When magnesium nickel niobium oxide (Mg2NiNb2O8) [C2/c] (at a temperature of 600 K) is calculated with r²SCAN+U, the cubic forces at classical thermal displacements percent of harmonic is 20, the four phonon percent of heat carrying phonons scattering is 12 and the tunnelling percent of conductivity is 28.
When electrons in the conduction band of copper beryllium gallium sulfide (CuBe2GaS4) [I-42m] is calculated with r²SCAN+SOC, the highest power factor over relaxation time (with a coefficient of at least 100 microvolt per K, 300 K) is 5.7 ×10¹⁰ W/(m K² s) and the highest power factor over relaxation time (with a coefficient of at least 100 microvolt per K, 600 K) is 34 ×10¹⁰ W/(m K² s).